{"formula": "atomic H adsorbed on amorphous SiO2 with 4.1 Si-CH3 per nm²", "case": "θ = 0.69 nm⁻²", "xc": "HSE06-D3//r2SCAN+rVV10", "remark": "not checked against measurements; one small patch, and a learned potential made the glass; at best metastable, as a reacted form is lower in r2SCAN+rVV10", "E_ads (negative for stable adsorption) [eV]": -0.03, "adsorption energy referenced to half a gas-phase H2 molecule [eV]": 2.23}